Compound  Space group  System  Functional  Remark  Result
GaAl3P2As2  Amm2  at 6 GPa  DFT-PBEsol  -  V/N 20.2 Å3/atom
La2Ni3PdAs4  C222  -  optB88-vdW  -  N(E) within ~0.4 eV of EF 0.521 states/eV per atom
BeHg3S4  I-42m  -  evGW0@r2SCAN  -  calculated band gap Eg 1.38 eV
Sc4Se3STe2  C2  -  PET-MAD-S 1.6 (machine-learned potential)  -  V/N 26.7 Å3/atom
ScAg3As2O8  C2/m  -  MACE-MPA-0 (machine-learned potential)  -  V/N 14.2 Å3/atom
TiMoRu  P4/nmm  -  DFT-PBEsol  -  bulk modulus B0 229 GPa
La2CdO2  I4/mmm  -  DFT-HSE06  -  heat of formation -2.45 eV/atom
Ca4Sn6AlZn  P1  -  SOGGA  doubtful: it includes the strain energy of another functional's geometry  formation energy referenced to the Cm phases of Ca2Sn3Al and Ca2Sn3Zn 0.086 meV per atom
Y4SeS3Cl4  Fmm2  -  DFT-r2SCAN  doubtful: it includes the strain energy of another functional's geometry  heat of formation -2.49 eV/atom
YSc2AlN4  R-3m  -  DFT-HSE06  -  calculated direct band gap 2.352 eV
MgZn5S6  Pmm2  -  DFT-r2SCAN  without LO-TO splitting  highest phonon wavenumber at q = 0 (without LO–TO splitting) 376 1/cm
CeAu2Al  Fm-3m  lattice fixed to that of CeAu2In  DFT-PBEsol  doubtful  average Fermi velocity 2.011 10⁵ m/s
YTiInAl  P4mm  lattice fixed to that of YScInAl  DFT-PBEsol  -  N(E) within ~0.2 eV of EF 0.841 states/eV per atom; average Fermi velocity 2.487 10⁵ m/s; spin polarization around the Fermi energy 23.29 %; maximum local spin moment 0.769 Bohr magnetons
Ir2ZnGe  P4/mmm  -  DFT-r2SCAN  -  crystallographic density Dx 15.66 g/cm3; mean distance to the closest neighbouring atom 2.608 angstrom; unit cell dimension a 3.022 angstrom; c 6.067 angstrom; average distance from the Ge site to its 8 nearest neighbors 2.596 angstrom
SnGe5N8  F-43m  biaxially strained by +0.8% in the (001) plane  r2SCAN+SOC  -  strain energy per atom 1.434 meV per atom; mean in-plane stress σ∥ (positive = tensile) 2.713 GPa
MgHg2ZnTe4  P-4m2  -  DFT-r2SCAN  -  directional harmonic mean hole mass ⟨1/mh*⟩⁻¹ 0.162 m_e